Q: What does r²SCAN give for Y₂IrPtAl₄ [Amm2, orthorhombic]?
A: The mean Bader effective charge QB of Y is 1.69 e, the mean Bader effective charge QB of Ir is -4.35 e, the mean Bader effective charge QB of Pt is -3.97 e and the mean Bader effective charge QB of Al is 1.24 e.

Task: estimate the r²SCAN+rVV10 result for K3AcSc2Te6 [C2/m].
Answer: theoretical lowest direct bandgap including spin-orbit interaction 1.71 eV

Task: estimate the r²SCAN result for ScNiZnAl [F-43m, cubic].
Answer: 450 nm reflectance 39 %, 550 nm reflectance 42 %, 633 nm reflectance 52 % and 650 nm reflectance 54 %

Q: What does r²SCAN shifted to the HSE06 gap give for Cr₂S₃ (chromic sulfide) [R-3c, rhombohedral]?
A: The theoretical absorption onset relative to the band gap is 0.33 eV, the threshold energy for direct absorption of 10 per micrometer is 2.03 eV, the direct absorption coefficient at 589 nm is 19 per μm and the ideal solar cell efficiency for a 0.5 μm thick absorber with direct absorption only is 21.6 %.

Task: estimate the r²SCAN result for InNbS₂ [P6₃/mmc, hexagonal].
Answer: average interband ε₂ between 800 and 2500 nm 19

Task: estimate the r²SCAN result for Ca₂NiAl₃ [R-3m, rhombohedral].
Answer: mean Ca Bader volume 13.9 Å3, mean Ni Bader volume 23.2 Å3 and mean Al Bader volume 21.7 Å3

Task: estimate the r²SCAN result for LaCo₄Ge₆ [I-42m, tetragonal] (remark: metallic, and in good metals electrons carry most of the heat).
Answer: bulk/shear modulus ratio 2.08, longitudinal elastic wave velocity (vl) 5.34 km/s, shear wave velocity 2.89 km/s, Debye sound velocity vD 3.22 km/s, Debye temperature 384 K and minimum lattice thermal conductivity 0.99 W/mK

Task: estimate the r²SCAN result for Fe5Co [P4/mmm].
Answer: real part of the dielectric constant at a wavelength of 633 nm -1.2 and imaginary part of the dielectric function at 633 nm 20